Calculations on tetragonal CaNiZnP2 (I-4m2, tetragonal) with DFT (PBEsol) (remark: without LO-TO splitting) yield a top optical phonon of 306 cm⁻¹.
With DFT (PBEsol), we obtain for rhombohedral Si2CGe(11-20) surface (R3m, rhombohedral) (d_slab = 6.8 Å) a mean distance to the nearest neighbour of 2.053 Å, a distance between the film's outermost nuclei of 6.857 Å and a shortest distance between two atoms of 1.795 Å.
With MACE-MPA-0 (machine-learned potential), we obtain for a neutral V vacancy in MoVS4 (P-6m2) (24-atom cell, from the pure elements) (remark: doubtful: it includes the strain energy of another functional's geometry) a defect formation energy of 4.76 eV.
With DFT (PBEsol), we obtain for a neutral Na vacancy in thenardite (Na2SO4) (Fddd) (42-atom cell) a net spin moment of the cell of 1 μB and a largest spin moment on one atom of 0.060 μB.